First-principles data

LAK gives Ge<sub>2</sub>Ru<sub>2</sub>Sr in I4/mmm (r2SCAN-relaxed structure) a mean Fermi velocity of 4.50 ×10⁵ m/s. r²SCAN predicts that an O atom (bonded to 2 In and 1 Ga; 3.47 Å from the defect) at interstitial H (charge -1; as H on metal; nearest metals Ga at 1.5 Å, In at 1.9 Å, In at 3.1 Å, Ga at 3.2 Å and Ga at 3.2 Å) in amorphous In-Ga-O with In:Ga = 1:1 (remark: not checked against measurements; a learned potential made the glass; usually not the lowest form at this charge; without the cell's charged background, about 0.2 eV higher per unit of positive charge; with the core hole its sign may differ) has an initial-state O 1s binding-energy shift (relative to its element's mean in the defect-free film) of -0.64 eV and an initial-state O 1s binding-energy shift (relative to the same atom without the defect) of -0.17 eV.